DFT results

compound	symmetry	case	functional	result
Al2 As3 Ga2 P1	R3m	on the lattice of In2Al2PAs3	HSE06	calculated minimum direct band gap 1.233 eV
As1 Bi2 In1 O16 Ta4	P1	-	N12	CBM effective mass 2.68 m_e